Simulation summary

At the r2SCAN with HSE06 band edges level, Al_Hf in Zr3HfO8 (#121) (in the growth environment that most promotes this defect) shows an energy of defect formation with the Fermi level at the gap centre of 0.45 eV.